Calculated properties

Compound & Space group & experiment & Theory & Remark & Net moment [μB per atom] \\
\hline
Bi$_3$FeO$_7$ & P2$_1$ & - & r2SCAN+U & - & 0.00 \\
CaZn$_2$ & P6$_3$/mmc & - & PBEsol & - & 0.00 \\
rocksalt KI & - & - & r2SCAN & - & 0.00 \\
Pr2Fe3CoGe4 & P-4m2 & - & r2SCAN & 4f moments left out; the magnetic order is undecided & 0.00 \\
LiNiO$_2$ & C2/m & - & r2SCAN & the magnetic order is undecided & 0.00 \\
Ta$_6$Fe$_{16}$Ge$_7$ & Fm$\bar{3}$m & - & r2SCAN & - & 0.00 \\
CrO$_2$ & Pnma & CrO2 (P42/mnm): saturation moment per atom 0.667 μB (0 K) & r2SCAN+U & - & 0.67 \\
Sc$_{12}$Co$_6$Sb & Im$\bar{3}$ & - & r2SCAN & the magnetic order is undecided & 0.05 \\